{"formula": "bare rutile TiO2(110)", "case": "In atom (in C2H6In; bonded to 2 C, and to 2 O of the surface) of the adsorbed product of the step InMe3 → InMe2* + Me*, coverage 0.87 per nm²", "xc": "r²SCAN+rVV10", "remark": "the product may have lower forms", "shortest In-C bond distance [Å]": 2.14, "maximum bond distance r_max(In–C) [Å]": 2.15, "In–O bond length to the surface [Å]": 2.24, "height above the topmost non-hydrogen atom of the adsorbate-free surface [Å]": 1.7}